With r2SCAN+rVV10, we obtain for one H2O molecule in amorphous SiO$_{2}$ (low density) (in the limiting constriction of one cell, whose centre lies 3.02 Å from the nearest atom of the undistorted network, shortest contact 2.19 Å for H···O) (remark: not checked against measurements; the glass is a bond-switching model; what the saddle joins is unconfirmed; a lower path may be missing; the top is approximate, as no saddle converged) a barrier to permeation (highest point of the easiest path through the glass, relative to the free gas) of -0.27 eV, a barrier to diffusion (highest point of the easiest path through the glass, relative to the lowest site) of 0.21 eV and a zero-point correction to the barrier to permeation of 0.06 eV.